Simulation summary

rMS-RPBEl gives rhombohedral Pd3Pt2Ni3 (space group R3m) (ferromagnetic (11-20) sheets with alternating magnetization) a density of states N(E) averaged over approximately EF ± 0.4 eV of 1.104 states/eV per atom and a max. atomic spin moment ms of 0.979 μ_B. PBEsol gives ZnCd3TeSe3 (space group R3m) (remark: without LO-TO splitting) a maximum zone-center phonon frequency (no LO-TO splitting) of 192 cm^-1. MACE-MPA-0 (machine-learned potential) gives tetragonal Pd7In (space group I4/mmm) (at 7.5 GPa) a mean atomic volume of 15 Å³ per atom. PBEsol gives CdSr2O3 (space group C2/m) an isotropic shear modulus μ (Hill approximation) of 45.20 GPa, a Hill Young's modulus EH of 118.6 GPa, a frequency of the highest optical mode at Γ in the computed cell of 442.4 cm^-1, an energy per atom referenced to the Immm atomic arrangement of 5.646 meV per atom, a Hill-averaged Poisson ratio of 0.312 and a vL (polycrystal) of 5.227 km/s. PBEsol predicts that CrB-type YSi has a density of states N(E) averaged over approximately EF ± 0.2 eV of 0.531 states/eV per atom and a ⟨vF⟩ of 4.315 10⁵ m/s. PBEsol+D3(BJ) predicts that hexagonal LiS (space group P63/mmc) has a bulk modulus K of 46 GPa. r2SCAN gives monoclinic FePtAs6 (space group C2/m) a D_calc of 7.848 g/cc, a mean nearest-neighbour distance of 2.362 Å, an a of 11.84 Å, a length of lattice vector b of 8.388 Å, a cell length c of 8.407 Å and a β (conventional cell) of 134.8 °. LDA gives C2H6Hg (space group P21/c) (at 2 GPa) (remark: doubtful) a conduction-band effective mass of 1.47 m_e. r2SCAN0 gives rhombohedral Pb2Zn3S5 (space group R3m) (at 3 GPa) a calculated direct band gap of 2.427 eV. r2SCAN+rVV10 gives monoclinic Sn3O4 (space group P21/c) (biaxial ε∥ = +1.5%, (100) plane) an a of 8.051 Å, a length of lattice vector b of 4.919 Å, a cell length c of 5.848 Å, a D_calc of 6.047 g/cc, a mean nearest-neighbour distance of 2.077 Å and a shortest center-to-vertex distance in the Sn coordination polyhedron of 2.070 Å. r2SCAN+D3(BJ) gives orthorhombic AgC6F5 (space group Cmcm) (strained +3.38% in shear between [001] and [100]) a conduction-band effective mass of 1.41 m_e. PBEsol gives hexagonal Sc3PtGa5 (space group P-62m) a formation energy of -0.8 eV per atom.